| formula | space group | system | functional | remark | defect formation energy [eV] |
|---|---|---|---|---|---|
| Pb7S5SeTe | Imm2 | neutral Se interstitial, 28-atom cell, from the pure elements | hybrid DFT (HSE06) | doubtful: it includes the strain energy of another functional's geometry | 1.48 |
| UCaO4 | R-3m | neutral vacant U site (VU), 24-atom supercell, referenced to the pure elements | hybrid DFT (HSE06) | doubtful: it includes the strain energy of another functional's geometry | 23.96 |
| Pb7S3Se4 | C2/m | neutral S vacancy (site 2 of 2), 28-atom cell, from the pure elements | LAK | doubtful: it includes the strain energy of another functional's geometry | 2.48 |
| Ti2CrN3 | P-3m1 | neutral vacant Cr site (VCr), 48-atom supercell, referenced to the pure elements | MACE-MPA-0 (machine-learned potential) | - | 0.58 |
| La2Co2Si | R-3m | neutral Si vacancy, 35-atom cell, from the pure elements | hybrid DFT (HSE06) | doubtful: it includes the strain energy of another functional's geometry | 3.88 |
| LaScAl2 | Fm-3m | neutral vacant Sc site (VSc), 32-atom supercell, referenced to the pure elements | DFT-PBEsol | doubtful | 2.27 |
| La2Ir4GaAs3 | P-4m2 | neutral vacant As site (VAs) (5-fold site), 30-atom supercell, referenced to the pure elements | BEEF-vdW | doubtful: it includes the strain energy of another functional's geometry | 2.51 |
| FeRh4CuGa2 | P4/mmm | neutral vacant Fe site (VFe), 32-atom supercell, referenced to the pure elements | DFT (r2SCAN) | - | 2.05 |
| Ti2Mo2S5Te3 | P3m1 | neutral vacant Te site (VTe) (site 3 of 3), 36-atom supercell, referenced to the pure elements | r2SCAN+rVV10 | - | 2.46 |
| Fe4Rh4Ni5 | P-1 | neutral vacant Fe site (VFe), 26-atom supercell, referenced to the pure elements | MACE-MPA-0 (machine-learned potential) | - | 1.70 |
| B2AsP | P-4m2 | neutral vacant B site (VB), 32-atom supercell, referenced to the pure elements | MACE-MPA-0 (machine-learned potential) | - | 1.96 |
| Cu4GaTe5 | Cm | neutral vacant Te site (VTe) (site 3 of 5), 30-atom supercell, referenced to the pure elements | BEEF-vdW | doubtful: it includes the strain energy of another functional's geometry | 0.77 |
| Au6AgIn2Sb | Cm | neutral vacant In site (VIn) (10-fold site), 30-atom supercell, referenced to the pure elements | AM05 | doubtful: it includes the strain energy of another functional's geometry | 1.70 |
| BaRhBiO6 | P312 | neutral Ba self-interstitial (Ba_i), 27-atom supercell, referenced to the pure elements | SCAN+rVV10 | doubtful: it includes the strain energy of another functional's geometry | -4.89 |
| Ga2Al3N2P3 | P1 | neutral vacant Ga site (VGa) (next to 3 N and 1 P), 30-atom supercell, referenced to the pure elements | WC | doubtful: it includes the strain energy of another functional's geometry | 4.28 |
| Sc2RhIn8 | P4/mmm | neutral In interstitial, 33-atom cell, from the pure elements | DFT (r2SCAN) | - | 2.29 |